[r²SCAN] ZrNiAu (No. 62): net moment = 0.00 μB per atom